Calculated properties

adsorbate-free Ti (0001) facet, N atom (in C5H14NSi; bonded to 2 C and Si, and to Ti of the surface) of reacted SiMe3(NMe2) (split into C5H14NSi (on Ti) and H (on Ti)), adsorbed at a surface density of 0.84 × 10¹⁴ per cm² by r2SCAN+rVV10 (remark: other products may be lower) -> length of the shortest nitrogen–carbon bond 1.48 Å, longest N–C bond length 1.50 Å, internuclear distance of the nitrogen-silicon bond 1.81 Å, adsorbate–surface N–Ti bond length 2.17 Å, height above the topmost non-hydrogen atom of the adsorbate-free surface 2.5 Å
pristine (010) facet of β-phase Ga2O3, N atom (in C4H12N2Si; bonded to 2 C and Si, and to Ga of the surface) of reacted SiH(NMe2)3 (split into C4H12N2Si (on Ga and O), H (on Ga) and C2H6N (on Ga)), adsorbed at a surface density of 0.73 × 10¹⁴ per cm² by r2SCAN+rVV10 (remark: the surface is metastable, as it has a lower form; other products may be lower) -> length of the shortest nitrogen–carbon bond 1.49 Å, longest N–C bond length 1.50 Å, internuclear distance of the nitrogen-silicon bond 1.81 Å, adsorbate–surface N–Ga bond length 1.99 Å, height above the topmost non-hydrogen atom of the adsorbate-free surface 1.5 Å
O-covered Mo(110) (0.50 ML, threefold sites, 2×1), N atom (in C9H24HfN3; bonded to 2 C and Hf, and to Mo of the surface) of reacted Hf(NEtMe)4 (split into C9H24HfN3 (on Mo and O) and C3H8N (on Mo)), adsorbed at a surface density of 0.55 × 10¹⁴ per cm² by r2SCAN+rVV10 (remark: other products may be lower) -> length of the shortest nitrogen–carbon bond 1.47 Å, longest N–C bond length 1.49 Å, internuclear distance of the nitrogen-hafnium bond 2.18 Å, adsorbate–surface N–Mo bond length 2.44 Å, height above the topmost non-hydrogen atom of the adsorbate-free surface 1.5 Å
aminated monoclinic HfO2(001), with 3.8 bridging NH2 and 3.8 bridging OH per nm², N atom (in C8H25HfN4; bonded to 2 C and Hf; one of 3 alike) of reacted Hf(NMe2)4 (turned into C8H25HfN4 (with H from the slab, on N and O)), coverage 0.95 per nm² by r2SCAN+rVV10 (remark: the surface is metastable, as it has a lower form; other products may be lower) -> length of the shortest nitrogen–carbon bond 1.44 Å, longest N–C bond length 1.45 Å, internuclear distance of the nitrogen-hafnium bond 2.08 Å, height above the topmost non-hydrogen atom of the adsorbate-free surface 2.6 Å